CdIn2SnO6 [#164], substitutional Hg on the In site (Hg(In)), Hg doping level: 12.5% | HSEsol | calculated maximum gap around the Fermi energy: 0.597 eV | calculated occupied-unoccupied gap: 0.000 eV
(11-20) ordered Ta0.5Nb0.5N surface [#187], 7.4 Å thick film | GGA-PBEsol (remark: doubtful: it includes the strain energy of another functional's geometry) | E_surf: 3.03 J m-2
ZrCo2 [#227] | GGA-PBE | N(E) within ~0.4 eV of EF: 1.250 states/eV per atom
Zr3Si2, (100) film, around 11 angstroms thick, outermost silicon swapped out for gallium | LDA | WF: 3.49 eV
ordered Zr0.25Ti0.75N [#221], neutral missing Zr atom (v(Zr)), 32-atom host supercell | r²SCAN | N(E) within ~0.4 eV of EF: 0.400 states/eV per atom
rhombohedral bismuth(III) selenide | HSE06@PBE | calculated electronic band gap: 0.52 eV [lab value: band gap 0.28 eV (tetradymite type)]
hexagonal zirconium ruthenium phosphide | MACE-MPA-0 (machine-learned potential) | E_form: -1.12 eV atom⁻¹
GaAlPSb [I212121], Ge substituting for P, 12.5% Ge | GGA-PBE | a-axis lattice constant: 5.843 Å | cell length b: 5.842 Å | c: 11.90 Å | average distance from the dopant site to its 4 nearest neighbors: 2.483 Å | ΔV_atom/V_atom: 0.793 %
Hf2TiC3 [I4/mmm], (110) surface, 9.1 Å film | SevenNet-0 (machine-learned potential) | E_surf: 1.75 J m-2
hcp Ni [P63/mmc], (0001) surface, 10.2 Å film | GGA-PBE | total magnetic moment per atom: 0.64 μ_B/atom
Mg2Ge (magnesium germanide), (111) film, around 11 angstroms thick, outermost magnesium swapped out for beryllium | GGA-PBEsol | valence band maximum below the vacuum level: 4.92 eV
Be3ZnO4 [#121], neutral missing Zn atom (v(Zn)), biaxially strained by +0.5% in the (001) plane, supercell of 32 atoms, pure-element chemical potentials | GGA-PBEsol | defect formation energy: 5.11 eV
Y2CoAgBi2 [#160] | PET-OMat-S (machine-learned potential) | G_VRH: 34.20 GPa | modulus of elasticity (Hill average): 88.34 GPa | elastic stiffness coefficient c11: 111.6 GPa | elastic stiffness coefficient c12: 53.02 GPa | elastic stiffness coefficient c13: 47.27 GPa | elastic stiffness coefficient c33: 117.6 GPa
alpha-cristobalite SiO2 [P41212], (100) surface, 7.6 Å film | Tersoff (force field) | E_surf: 1.29 J m-2 [lab value: SiO2 (amorphous): mean surface energy 0.26 J/m² (296 K, total surface energy (enthalpy), heat of solution)]
WTi3Se5TeS2 [#156] | GGA-PBE (remark: doubtful: it includes the strain energy of another functional's geometry) | ΔE_mix vs. P3m1 WTi3Se5Te3 and P3m1 WTi3Se5S3: -9.785 meV atom⁻¹
(110) V2CN surface [#123], 4.1 Å thick film | r²SCAN (remark: doubtful: it includes the strain energy of another functional's geometry) | E_surf: 1.36 J m-2